Computed values

1. Ca3WO5Cl2 in Pnma, #62: r2SCAN electrons per atom (filled shells, W 5d) 3.1, band centre from the valence band top (filled shells, W 5d) -3.98 eV, electrons per atom (filled shells, O 2p) 5.0, band centre from the valence band top (filled shells, O 2p) -2.09 eV, electrons per atom (filled shells, Cl 3p) 5.7, band centre from the valence band top (filled shells, Cl 3p) -1.53 eV
2. Y3CoNi in C2/m, #12: r2SCAN electrons per atom (filled shells, Y 4d) 2.1, band centre from the Fermi level (filled shells, Y 4d) -1.59 eV, electrons per atom (filled shells, Co 3d) 7.9, band centre from the Fermi level (filled shells, Co 3d) -1.87 eV, electrons per atom (filled shells, Ni 3d) 8.9, band centre from the Fermi level (filled shells, Ni 3d) -1.86 eV
3. Cu2ZrIn in Fm-3m: r2SCAN electrons per atom (filled shells, Cu 3d) 9.7, band centre from the Fermi level (filled shells, Cu 3d) -3.76 eV, electrons per atom (filled shells, Zr 4d) 3.4, band centre from the Fermi level (filled shells, Zr 4d) -2.73 eV, electrons per atom (filled shells, In 5s) 1.2, band centre from the Fermi level (filled shells, In 5s) -7.04 eV
4. Sr2IrSbN in P4/mmm, #123: r2SCAN+rVV10 electrons per atom (filled shells, Ir 5d) 7.7, band centre from the Fermi level (filled shells, Ir 5d) -2.48 eV, electrons per atom (filled shells, Sb 5s) 1.8, band centre from the Fermi level (filled shells, Sb 5s) -8.77 eV, electrons per atom (filled shells, Sb 5p) 4.5, band centre from the Fermi level (filled shells, Sb 5p) -1.83 eV
5. Ca3Pt4As4 in Pmmm, #47: r2SCAN electrons per atom (filled shells, Pt 5d) 9.0, band centre from the Fermi level (filled shells, Pt 5d) -3.57 eV, electrons per atom (filled shells, As 4s) 1.7, band centre from the Fermi level (filled shells, As 4s) -11.89 eV, electrons per atom (filled shells, As 4p) 4.0, band centre from the Fermi level (filled shells, As 4p) -4.06 eV
6. La3Ga2Sn3 in Cmcm: r2SCAN electrons per atom (filled shells, Ga 4p) 1.9, band centre from the Fermi level (filled shells, Ga 4p) -2.30 eV, electrons per atom (filled shells, Sn 5s) 1.3, band centre from the Fermi level (filled shells, Sn 5s) -7.22 eV, electrons per atom (filled shells, Sn 5p) 2.6, band centre from the Fermi level (filled shells, Sn 5p) -2.39 eV
7. C7H8O4 in P21/c, #14: r2SCAN+rVV10 electrons per atom (filled shells, C 2p) 2.7, band centre from the valence band top (filled shells, C 2p) -3.87 eV, electrons per atom (filled shells, H 1s) 0.8, band centre from the valence band top (filled shells, H 1s) -4.07 eV, electrons per atom (filled shells, O 2p) 4.3, band centre from the valence band top (filled shells, O 2p) -3.58 eV
8. Sc4InBiO in Cmcm, #63: r2SCAN electrons per atom (filled shells, Bi 6s) 1.6, band centre from the Fermi level (filled shells, Bi 6s) -11.95 eV, electrons per atom (filled shells, Bi 6p) 3.9, band centre from the Fermi level (filled shells, Bi 6p) -3.50 eV, electrons per atom (filled shells, O 2p) 4.9, band centre from the Fermi level (filled shells, O 2p) -6.82 eV
9. CaFeV(P2O7)2 in P1, #1: r2SCAN+U electrons per atom (filled shells, Fe 3d) 5.6, band centre from the valence band top (filled shells, Fe 3d) -7.27 eV, electrons per atom (filled shells, V 3d) 3.0, band centre from the valence band top (filled shells, V 3d) -2.17 eV, electrons per atom (filled shells, P 3p) 1.1, band centre from the valence band top (filled shells, P 3p) -6.84 eV
10. Y2Pt4P3 in I-4m2, #119: r2SCAN electrons per atom (filled shells, Y 4d) 2.1, band centre from the Fermi level (filled shells, Y 4d) -3.50 eV, electrons per atom (filled shells, Pt 5d) 8.8, band centre from the Fermi level (filled shells, Pt 5d) -4.23 eV, electrons per atom (filled shells, P 3p) 3.7, band centre from the Fermi level (filled shells, P 3p) -5.32 eV
11. K3NaZr2O6 in C2/m, #12: r2SCAN electrons per atom (filled shells, K 3p) 6.0, band centre from the valence band top (filled shells, K 3p) -12.08 eV, electrons per atom (filled shells, Zr 4d) 1.8, band centre from the valence band top (filled shells, Zr 4d) -2.25 eV, electrons per atom (filled shells, O 2p) 5.1, band centre from the valence band top (filled shells, O 2p) -1.26 eV
12. SrTeO3 in Pnma, #62: r2SCAN electrons per atom (filled shells, Te 5s) 1.3, band centre from the valence band top (filled shells, Te 5s) -8.02 eV, electrons per atom (filled shells, Te 5p) 2.0, band centre from the valence band top (filled shells, Te 5p) -4.11 eV, electrons per atom (filled shells, O 2p) 5.1, band centre from the valence band top (filled shells, O 2p) -2.39 eV
13. YbP in Fm-3m: r2SCAN electrons per atom (filled shells, Yb 5d) 2.0, electrons per atom (filled shells, Yb 4f) 13.4, band centre from the Fermi level (filled shells, Yb 4f) -0.95 eV, electrons per atom (filled shells, P 3p) 3.7, band centre from the Fermi level (filled shells, P 3p) -1.66 eV
14. Ag3SnF8 in C222, #21: r2SCAN electrons per atom (filled shells, F 2p) 5.6, band centre from the Fermi level (filled shells, F 2p) -4.37 eV
15. Y2Rh5ZnB2 in P4/mbm, #127: r2SCAN electrons per atom (filled shells, Y 4d) 2.1, band centre from the Fermi level (filled shells, Y 4d) -3.14 eV, electrons per atom (filled shells, Rh 4d) 8.3, band centre from the Fermi level (filled shells, Rh 4d) -2.80 eV, electrons per atom (filled shells, Zn 3d) 10, band centre from the Fermi level (filled shells, Zn 3d) -6.82 eV
16. WMo2O6 in P42/mnm, #136: r2SCAN+U electrons per atom (filled shells, W 5d) 3.0, band centre from the valence band top (filled shells, W 5d) -5.85 eV, electrons per atom (filled shells, Mo 4d) 4.0, band centre from the valence band top (filled shells, Mo 4d) -2.83 eV, electrons per atom (filled shells, O 2p) 4.9, band centre from the valence band top (filled shells, O 2p) -4.31 eV
17. AgCrHfS4 in P2, #3: r2SCAN electrons per atom (filled shells, Ag 4d) 9.8, band centre from the valence band top (filled shells, Ag 4d) -3.35 eV, electrons per atom (filled shells, Cr 3d) 4.7, band centre from the valence band top (filled shells, Cr 3d) -2.24 eV, electrons per atom (filled shells, Hf 5d) 2.6, electrons per atom (filled shells, S 3p) 4.7
18. Fe3Ti(PO4)6 in R3: r2SCAN+U electrons per atom (filled shells, Fe 3d) 5.6, band centre from the Fermi level (filled shells, Fe 3d) -5.54 eV, electrons per atom (filled shells, Ti 3d) 1.9, band centre from the Fermi level (filled shells, Ti 3d) -4.00 eV, electrons per atom (filled shells, P 3p) 1.0, band centre from the Fermi level (filled shells, P 3p) -4.94 eV
19. CsBaPuBr6 in P-31c: r2SCAN+U electrons per atom (filled shells, Cs 5p) 6.0, band centre from the valence band top (filled shells, Cs 5p) -7.39 eV, electrons per atom (filled shells, Ba 5p) 6.0, band centre from the valence band top (filled shells, Ba 5p) -12.05 eV, electrons per atom (filled shells, Pu 6d) 1.9, electrons per atom (filled shells, Pu 5f) 5.2
20. TiVMn2 in Fm-3m, #225: r2SCAN electrons per atom (filled shells, Ti 3d) 3.0, band centre from the Fermi level (filled shells, Ti 3d) -1.88 eV, electrons per atom (filled shells, V 3d) 3.9, band centre from the Fermi level (filled shells, V 3d) -2.04 eV, electrons per atom (filled shells, Mn 3d) 5.9, band centre from the Fermi level (filled shells, Mn 3d) -2.06 eV
21. C7H5N in C2/c, #15: r2SCAN+rVV10 electrons per atom (filled shells, C 2p) 2.8, band centre from the valence band top (filled shells, C 2p) -4.06 eV, electrons per atom (filled shells, H 1s) 0.7, band centre from the valence band top (filled shells, H 1s) -5.77 eV, electrons per atom (filled shells, N 2p) 3.6, band centre from the valence band top (filled shells, N 2p) -3.01 eV
22. W3MoTe2Se4S2 in P3m1, #156: r2SCAN+rVV10 electrons per atom (filled shells, Te 5p) 4.1, band centre from the valence band top (filled shells, Te 5p) -3.47 eV, electrons per atom (filled shells, Se 4p) 4.2, band centre from the valence band top (filled shells, Se 4p) -3.98 eV, electrons per atom (filled shells, S 3p) 4.3, band centre from the valence band top (filled shells, S 3p) -4.72 eV
23. C16H11N3PtS4 in P-1, #2: r2SCAN+rVV10 electrons per atom (filled shells, Pt 5d) 8.5, band centre from the valence band top (filled shells, Pt 5d) -3.02 eV, electrons per atom (filled shells, C 2p) 2.6, band centre from the valence band top (filled shells, C 2p) -5.98 eV, electrons per atom (filled shells, N 2p) 3.3, band centre from the valence band top (filled shells, N 2p) -5.78 eV
24. Ba3SrBiO6 in R-3: r2SCAN electrons per atom (filled shells, O 2p) 5.2, band centre from the valence band top (filled shells, O 2p) -2.59 eV
25. LaScNi2Sn2 in P-3m1, #164: r2SCAN electrons per atom (filled shells, Ni 3d) 8.9, band centre from the Fermi level (filled shells, Ni 3d) -1.68 eV, electrons per atom (filled shells, Sn 5s) 1.4, band centre from the Fermi level (filled shells, Sn 5s) -7.74 eV, electrons per atom (filled shells, Sn 5p) 3.2, band centre from the Fermi level (filled shells, Sn 5p) -2.54 eV
26. Cs2PdSe8 in I41/acd, #142: r2SCAN+rVV10 electrons per atom (filled shells, Cs 5p) 6.0, band centre from the valence band top (filled shells, Cs 5p) -8.20 eV, electrons per atom (filled shells, Pd 4d) 9.1, band centre from the valence band top (filled shells, Pd 4d) -2.33 eV, electrons per atom (filled shells, Se 4p) 4.3, band centre from the valence band top (filled shells, Se 4p) -2.77 eV
27. Ir2GeAs in Pmc21: r2SCAN electrons per atom (filled shells, Ir 5d) 8.0, band centre from the Fermi level (filled shells, Ir 5d) -3.31 eV, electrons per atom (filled shells, Ge 4s) 1.4, band centre from the Fermi level (filled shells, Ge 4s) -9.65 eV, electrons per atom (filled shells, Ge 4p) 2.7, band centre from the Fermi level (filled shells, Ge 4p) -4.58 eV
28. MgNiCuGa in F-43m, #216: r2SCAN electrons per atom (filled shells, Ni 3d) 9.0, band centre from the Fermi level (filled shells, Ni 3d) -1.74 eV, electrons per atom (filled shells, Cu 3d) 9.8, band centre from the Fermi level (filled shells, Cu 3d) -3.61 eV, electrons per atom (filled shells, Ga 4s) 1.4, band centre from the Fermi level (filled shells, Ga 4s) -7.29 eV
29. CdZnTeSe in P3m1, #156: r2SCAN+rVV10 electrons per atom (filled shells, Te 5p) 5.1, band centre from the valence band top (filled shells, Te 5p) -2.36 eV, electrons per atom (filled shells, Se 4p) 5.1, band centre from the valence band top (filled shells, Se 4p) -3.19 eV
30. Cs2CuAuF8 in Immm: r2SCAN+U electrons per atom (filled shells, F 2p) 5.6, band centre from the valence band top (filled shells, F 2p) -2.28 eV
31. LaMgCuIn in F-43m, #216: r2SCAN electrons per atom (filled shells, In 5s) 1.3, band centre from the Fermi level (filled shells, In 5s) -5.64 eV, electrons per atom (filled shells, In 5p) 2.5, band centre from the Fermi level (filled shells, In 5p) -1.96 eV
32. C10H30N4NiO6 in P-1: r2SCAN+rVV10 electrons per atom (filled shells, C 2p) 2.7, band centre from the valence band top (filled shells, C 2p) -6.28 eV, electrons per atom (filled shells, O 2p) 4.8, band centre from the valence band top (filled shells, O 2p) -4.70 eV